| formula | symmetry | case | method | remark | surface energy [J/m2] |
|---|---|---|---|---|---|
| Ge3In2S2Si | P3m1 | (11-20) face | r²SCAN+rVV10 | - | 1.09 |
| Cs2NiTe2 | Pnnm | (031) face, spin-unpolarized | r²SCAN+rVV10 | - | 0.35 |
| Fr2GeO3 | C2/m | (11-1) face | r2SCAN | - | 0.19 |
| AgDy2Ir | Fm-3m | (111) face | r2SCAN | - | 1.19 |
| Pd2Sb2SrTi | I-42d | (001) face | r2SCAN | - | 0.69 |
| HfTe | P-6m2 | (11-20) face | r2SCAN | - | 1.08 |
| AlInO3 | Pnma | (100) face | r2SCAN | - | 0.67 |
| orthorhombic perovskite silver metaniobate | Pbcm | (111) face | r2SCAN | - | 0.81 |
| As3BNb4 | P6_3/mmc | (10-13) face | PBEsol | - | 2.42 |
| Os8Al4Ge3Si6 | C2/c | (101) surface | r2SCAN | may be polar | 2.29 |
| sulfur(IV) fluoride | Fdd2 | (110) face | r²SCAN+rVV10 | - | 0.09 |
| Mg3Pd6Sn | P4/mmm | (115) surface | PBEsol | - | 1.31 |